Computed values

crystal, space group, method, ¹²¹Sb quadrupole coupling constant [mm/s]
CoSb₂O₃Br₂, P1̄, r2SCAN+rVV10, 16.28